Q: What does PBEsol+SOC give for Fe7Co2 (P-3m1) (+1.5% biaxial strain in the (0001) plane)?
A: The electronic density of states near the Fermi level (within about 0.2 eV) is 0.628 states/eV per atom, the largest atomic spin magnetic moment is 2.564 Bohr magnetons and the maximum on-site orbital magnetic moment (absolute value) is 0.078 Bohr magnetons.

Q: What does DFT (r2SCAN) give for AgScS2O8 (C2/m)?
A: The atomic volume is 13.7 Å³/atom.